According to r2SCAN, CuIn5O8 (copper indium oxide) (F-43m, no. 216) (under uniaxial strain of +1.5% in the [001] direction, other dimensions fixed) has an average nearest-neighbour interatomic distance of 2.138 angstrom, a d_min(Cu–first shell) of 2.118 angstrom and a longest center-to-vertex distance in the Cu coordination polyhedron of 2.118 angstrom.

At the PBE level, CdZnSeTe (P3m1) (+2.25% biaxial strain in the (11-20) plane, other dimensions held) shows an average nearest-neighbour interatomic distance of 2.618 angstrom, a d_min(Zn–first shell) of 2.527 angstrom and a longest center-to-vertex distance in the Zn coordination polyhedron of 2.721 angstrom.

At the r2SCAN level, a two-dimensional crystal of NbS2Cl2 shows an average nearest-neighbour interatomic distance of 2.327 angstrom, a separation of the outermost nuclei along the surface normal of 4.057 angstrom, a lattice parameter a of 6.306 angstrom, a lattice parameter b of 11.12 angstrom and an average Cl-site bond length (2 nearest neighbors) of 2.597 angstrom.

At the PBEsol level, Hg6S5Se (P3m1, no. 156) (using the Cd6S5Se cell parameters) shows an average nearest-neighbour interatomic distance of 2.534 angstrom and an average Hg-site bond length (4 nearest neighbors) of 2.545 angstrom.

At the PBEsol level, LaCu4Ni intermetallic (Cmmm, no. 65) ((001) in-plane biaxial strain of -3%, no out-of-plane cell relaxation) shows an average nearest-neighbour interatomic distance of 2.511 angstrom, a d_min(Cu–first shell) of 2.441 angstrom and a longest center-to-vertex distance in the Cu coordination polyhedron of 2.466 angstrom.

According to PBEsol, HfTiO4 (I-4m2) (+3% uniaxial strain along [001], other dimensions held) has an average nearest-neighbour interatomic distance of 1.996 angstrom, a d_min(Ti–first shell) of 1.984 angstrom and a longest center-to-vertex distance in the Ti coordination polyhedron of 1.999 angstrom.

At the PBEsol level, Hf2ZrGe3N8 (P1, no. 1) (using the Hf2ZrSi3N8 cell parameters) shows an average nearest-neighbour interatomic distance of 1.890 angstrom and an average Ge-site bond length (4 nearest neighbors) of 1.859 angstrom.

According to PBEsol, CoNi3Si4 (cobalt nickel silicide) (Pm, no. 6) (using the CoNi3Ge4 cell parameters) has an average nearest-neighbour interatomic distance of 2.317 angstrom and a mean distance between the Si site and its first-shell neighbors of 2.449 angstrom.

At the PBE+D3(BJ) level, Sb4S2TeSeI4 (Pm, no. 6) (under +1.2% shear between [010] and [100]) shows an average nearest-neighbour interatomic distance of 2.789 angstrom, a d_min(S–first shell) of 2.498 angstrom and a longest center-to-vertex distance in the S coordination polyhedron of 2.718 angstrom.

At the r2SCAN level, Zr3Ge3N8 (R3, no. 146) ((0001) in-plane biaxial strain of +2%, no out-of-plane cell relaxation) shows an average nearest-neighbour interatomic distance of 1.900 angstrom, a d_min(Zr–first shell) of 2.012 angstrom and a longest center-to-vertex distance in the Zr coordination polyhedron of 2.201 angstrom.

According to rVV10, TaWO4 (tantalum tungsten oxide) (P-6m2, no. 187) ((0001) in-plane biaxial strain of +1.5%, no out-of-plane cell relaxation) has an average nearest-neighbour interatomic distance of 2.096 angstrom, a d_min(W–first shell) of 2.100 angstrom and a longest center-to-vertex distance in the W coordination polyhedron of 2.100 angstrom.

According to PBE, WTiC (R3m) (on the lattice of ZrTiC) has an average nearest-neighbour interatomic distance of 2.176 angstrom and an average W-site bond length (3 nearest neighbors) of 2.165 angstrom.